Al₂SiSe (space group I4̄2d, no. 122)
functional: r2SCAN meta-GGA
calculated band-gap energy: 1.46 eV

La₂Pt (space group P4/mmm, no. 123)
functional: r2SCAN meta-GGA
ρ_calc: 7.61 g/cm^3
formation energy ΔEcp relative to the most competing phases: 141 meV/atom
cohesive energy (E_coh): 5.29 eV per atom
density of states at the Fermi energy: 1.48 per eV per atom